RPBE gives C11b MoSi2 with Ru substituted on Mo sites at the (114)[1-10] symmetric tilt grain boundary (solute coverage of one atom per 0.81 nm²) (remark: not checked against measurements) a segregation energy from a substitutional site in bulk MoSi2 (negative if bound) (most stable site) of -1.00 eV. r2SCAN meta-GGA gives S substituting for Si at the coincidence interface of tetragonal MoSi2(110) with β-Si3N4(0001) (substituting on the most compressed Si site, one solute atom per 0.53 nm², matched at 3:1 surface cells, rotated by 29.9°, Si3N4 strained by 3.1% and 2.8%) (remark: not checked against measurements; an idealized interface, with no sites tried inside the Si3N4) a segregation energy from a substitutional site in bulk MoSi2 (negative if bound) of -0.82 eV.